First-principles data

Formula & Method & Remark & Energy of the substitutional H above the most stable state of H there [eV] & Energy of the interstitial H above the most stable state of H there [eV] \\
\hline
GB diffusion of H in fcc Rh, Σ9 (221)[1-10] symmetric tilt boundary & RPBE & the same calculation in r2SCAN missed its lab check & 1.22 & 0.00 \\